ScAu₈Al₂ (space group C2/m) by DFT-r2SCAN -> average imaginary part of the interband relative permittivity (800–2500 nm) 53
Na₂Ca₃PuO₆ (space group C2/m) by DFT-r2SCAN -> electron effective mass at 12° from [101] 12 m₀, me*[010] 35 m₀, electron effective mass at 11° from [101̄] 49 m₀
RbRhVCl6 (space group P312) by DFT-HSE06 -> magnitude of the largest V magnetic moment within atomic spheres 2.47 Bohr magnetons
TaMnSi₂ (space group Immm) by DFT-r2SCAN (remark: metallic, and in good metals electrons carry most of the heat) -> B/G ratio 1.50, vl 6.37 km s⁻¹, transverse speed of sound 3.78 km s⁻¹, mean sound speed 4.19 km s⁻¹, T_Debye 526 K, minimum lattice contribution to the thermal conductivity 1.4 W/m·K
Fe₂CoAl (space group Immm) by DFT-r2SCAN -> saturation magnetization 1.58 T, spin polarization at EF -40 %
ScPt₇P₂ (space group I4/mmm) by DFT-r2SCAN -> average atomic basin volume of scandium from Bader analysis 9.1 Å³, average atomic basin volume of platinum from Bader analysis 17.7 Å³, average atomic basin volume of phosphorus from Bader analysis 11.2 Å³
CsSnBO₃ (space group P2₁3) by DFT-r2SCAN -> closest B–O contact distance 1.38 Å, closest Sn–O contact distance 2.08 Å, closest Cs–O contact distance 3.07 Å
LiBaBiS₃ (space group Pnma) by r²SCAN shifted to the HSE06 gap -> computed absorption onset relative to the band gap 0.22 eV, direct-transition absorption onset at α = 10 × 10⁴ cm⁻¹ 2.58 eV, direct-transition absorption coefficient α(589 nm) 0.00 per μm, ideal solar conversion efficiency of a 0.5 micron thick PV cell without phonon-assisted absorption 13.7 %
Tl₂Y₂PaS₆ (space group C2/m) by r²SCAN+rVV10 -> NV (300 K) 8.9e+20 per cm³, ΔE to next VB (same spin) 1.66 eV, depth of the opposite-spin valence-band top below the VBM 1.60 eV
Y₄CuAg₃ (space group P4/mmm) by DFT-r2SCAN -> Y 4d contribution to N(EF) in states per eV per Y atom 0.75, Cu 3d contribution to N(EF) in states per eV per Cu atom 0.098, Ag 4d contribution to N(EF) in states per eV per Ag atom 0.052
Ca₂Pd₅Si₃ (space group Ibam) by DFT-r2SCAN -> reflectance at 450 nm 49 %, reflectance at 550 nm 61 %, reflectance at 633 nm 69 %, reflectance at 650 nm 69 %
YPaS₃ (space group Pnma) by DFT-r2SCAN -> Y-site Vzz -3.36 ×10²¹ V/m², quadrupole asymmetry parameter for yttrium 0.77
Mg₆NiIn₂ (space group P6̄2m) by DFT-r2SCAN (remark: metallic, and in good metals electrons carry most of the heat) -> B/G ratio 2.00, vl 4.60 km s⁻¹, transverse speed of sound 2.52 km s⁻¹, mean sound speed 2.81 km s⁻¹, T_Debye 305 K, minimum lattice contribution to the thermal conductivity 0.71 W/m·K
C12H17N3O3 (space group P-1) by r²SCAN+rVV10 -> N 2p orbital occupancy per atom 3.1, nitrogen 2p band centre (filled states only, valence band top at zero) -6.29 eV
CuTe2I (space group P21/c) by r²SCAN+rVV10 shifted to the HSE06 gap -> computed absorption onset relative to the band gap 0.17 eV, direct-transition absorption onset at α = 10 × 10⁴ cm⁻¹ 1.79 eV, direct-transition absorption coefficient α(589 nm) 20 per μm, ideal solar conversion efficiency of a 0.5 micron thick PV cell without phonon-assisted absorption 26.4 %
Ti₂AuSi₂ (space group P4/mbm) by DFT-r2SCAN -> volume 15 Å^3/atom
Rh18Zn11B8 (space group P4/mbm) by DFT-r2SCAN -> perceptual lightness L* 76, color coordinate a* 1, CIE b* 3, C* (CIELAB color) 3
ScTa₂NbC₄ (space group P2/m) by DFT-r2SCAN -> elastic stiffness constant C46 26.2 GPa
V2MoPd (space group P4/mmm) by DFT-r2SCAN -> largest local spin moment inside an integration sphere 0.87 Bohr magnetons
Mg₂ZnIn₃ (space group Cm) by DFT-r2SCAN -> volume-normalised absorption cross-section of a small spherical particle in water over 400–700 nm 5.6 μm²/μm³, volume-normalised absorption cross-section of a small spherical particle in water over 700–1350 nm 1.7 μm²/μm³
La7RuCl12 (space group R-3) by r²SCAN+rVV10 -> closest La–Ru contact distance 2.80 Å, closest La–Cl contact distance 2.88 Å
Ca₂ZnRhO₆ (space group C2/m) by DFT-r2SCAN -> closest Rh–O contact distance 1.92 Å, closest Zn–O contact distance 2.03 Å, closest Ca–O contact distance 2.30 Å
TiV(PO₄)₂ (space group P1) by r²SCAN+U -> shear modulus G 63.2 GPa, Young modulus 165 GPa, Poisson coefficient 0.31, ρ 3.26 g cm⁻³, K 140 GPa, Ranganathan–Ostoja-Starzewski anisotropy index 0.10
C₈H₄Br₃N (space group P2₁/c) by DFT-HSE06 -> computed minimum direct band gap 3.92 eV, computed band gap with SOC 3.85 eV